First-principles data

| crystal | symmetry | case | theory | result |
|---|---|---|---|---|
| P$_6$PtSr | C2/m | - | PET-OMat-S (machine-learned potential) | bulk modulus 44 GPa |
| iridium | - | under +1.5% shear between [110] and [001] | optB88-vdW | density of electronic states g(E) within roughly 0.2 eV on either side of the Fermi level 0.983 states/eV per atom; average Fermi velocity 7.528 10⁵ m/s; strain energy 2.740 meV atom⁻¹; τ 3.811 GPa |